{"formula": "TaCrC2", "sg": "R-3m", "xc": "DFT (PBE)", "magnetic moment per atom [μB per atom]": 0.40}
{"formula": "Sr2ScTaO6", "sg": "P4/mmm", "xc": "CHGNet 0.3.0 (machine-learned potential)", "mean atomic volume [Å3/atom]": 13.6}